Simulation summary

| Compound | Case | Method | Remark | Result |
|---|---|---|---|---|
| amorphous In-Ga oxide (In:Ga = 2:1) | In atom (bonded to 6 O; 3.84 Å from the defect) at interstitial H (charge -1; as a hydroxyl; nearest metals In at 2.6 Å, In at 2.8 Å, In at 2.8 Å, In at 2.8 Å and Ga at 2.8 Å) | HSE06 on r2SCAN geometries | such values missed their lab check, which had only other elements; a learned potential made the glass; metals trap two of the electrons, and in HSE06 such forms are almost never as stable as charge +1; includes a lasting rearrangement of the glass | ¹¹⁵In C_Q -297 MHz |
| amorphous In2O3 | In atom (bonded to 5 O; 2.90 Å from the defect) at interstitial H (charge +1; as a hydroxyl; nearest metals In at 2.4 Å, In at 2.6 Å, In at 2.7 Å, In at 2.9 Å and In at 3.0 Å) | r2SCAN | such values missed their lab check, which had only other elements; a learned potential made the glass; the sign means little, as η is near 1 | ¹¹⁵In C_Q -207 MHz; EFG tensor asymmetry 0.95 |
| amorphous oxide of In and Ga in the atomic ratio 1:1 | In atom (bonded to 6 O at 2.05 to 2.29 Å), defect-free, quenched sample 8 | LAK on r2SCAN geometries | such values missed their lab check, which had only other elements; a learned potential made the glass | ¹¹⁵In C_Q 238 MHz |
| amorphous oxide of In and Zn in the atomic ratio 2:1 | In atom (bonded to 5 O at 2.05 to 2.19 Å), defect-free, quenched sample 7 | r2SCAN with semicore states | such values missed their lab check, which had only other elements; a learned potential made the glass; the sign means little, as η is near 1 | ¹¹⁵In C_Q 217 MHz |